Simulation summary

| Formula | Symmetry | Theory | Result |
|---|---|---|---|
| Y-Cu-Au-Al compound YCu₂Au₄Al | R-3m | r2SCAN meta-GGA | ⟨V_Bader⟩(Y) 14.9 Å3; ⟨V_Bader⟩(Cu) 12.7 Å3; ⟨V_Bader⟩(Au) 23.2 Å3; ⟨V_Bader⟩(Al) 6.3 Å3 |
| La₄InTe₂Se | P2/m | r2SCAN+rVV10 | atomic volume 32.9 Å³ per atom |
| melilite-type Sr₂MnGe₂OS₆ | - | r2SCAN meta-GGA | occupation n_3d per Mn atom 5.3; occupied Mn 3d band center relative to the valence band maximum -2.04 eV; occupation n_4s per Ge atom 1.0; occupied Ge 4s band center relative to the valence band maximum -9.74 eV; occupation n_4p per Ge atom 1.5; occupied Ge 4p band center relative to the valence band maximum -4.60 eV |
| europium tin iodide EuSnI₄ | C2/m | r2SCAN+rVV10 | computed bandgap 0.63 eV |